{"formula": "costibite CoSbS", "sg": "Pmn21", "case": "(100) surface, 9.1 Å film", "xc": "r2SCAN", "remark": "doubtful: it includes the strain energy of another functional's geometry", "surface energy per unit area [J/m^2]": 1.20}
{"formula": "TiSiC₂", "sg": "R3m", "case": "Oᵢ× center, 28-atom host supercell, chemical potentials taken from the elemental phases", "xc": "MACE-MPA-0 (machine-learned potential)", "defect formation enthalpy ΔH_f [eV]": -1.49}
{"formula": "In2GaAlO6", "sg": "P-6m2", "case": "neutral Li interstitial, 30-atom cell, from the pure elements", "xc": "RPBE", "remark": "doubtful: it includes the strain energy of another functional's geometry", "defect formation enthalpy ΔH_f [eV]": 1.05}
{"formula": "W (tungsten)", "case": "(111) facet, film 5.5 angstroms in thickness", "expt.": "W (Im-3m): mean surface energy = 2.9 J/m²", "xc": "PBEsol", "surface energy per unit area [J/m^2]": 3.90}